Simulation summary

With r²SCAN, we obtain for gunningite (ZnSO4·H2O) a G of 28 GPa and a modulus of elasticity in tension of 73 GPa.
Calculations on the magnesium tungsten nitride MgWN2 (No. 194) with r²SCAN yield a formation energy with respect to competing phases of -198 meV atom⁻¹.
Calculations on RhSbSe (No. 198) with r2SCAN+rVV10 yield a K_0 of 128 GPa.
Calculations on the (101) surface of MgPdSe2 (P42/mmc) with r²SCAN (remark: may be polar) yield a surface energy γ of 0.45 J/m².
Calculations on Ni3CoO4 (Pm-3m) with r2SCAN+U yield a maximum on-site magnetic moment of 2.58 μB, a magnetization of 0.00 T and a ferromagnetic stabilization energy relative to the lowest competing magnetic order of -98 meV per magnetic atom.
With r²SCAN, we obtain for TiIr2 intermetallic (No. 63) an average volume per atom of 14.7 Å^3/atom.
Calculations on AlBO3 (No. 14) with r²SCAN yield a formation energy per atom of -2.92 eV per atom.
With r²SCAN, we obtain for BaIr2B2 (I4/mmm) a total magnetic moment per atom of 0.00 μB/atom.
With r²SCAN, we obtain for Ti7MoN8 (R-3m) a mass density of 5.91 g/cc, a formation energy with respect to competing phases of 40 meV atom⁻¹, a crystal binding energy relative to isolated atoms of 6.52 eV per atom and a density of states at the Fermi energy of 0.42 per eV per atom.
Calculations on the magnesium beryllium nitride Mg7Be16N15 (No. 2) with SCAN yield a formation energy per atom of -1.18 eV per atom.
With r²SCAN, we obtain for Ba4Tb8Rh14Ir9 intermetallic (No. 10) a formation energy per atom of -0.57 eV per atom.
With r²SCAN, we obtain for the hafnium titanium aluminum nitride HfTi2Al2N2 (No. 164) a G of 70 GPa and a modulus of elasticity in tension of 183 GPa.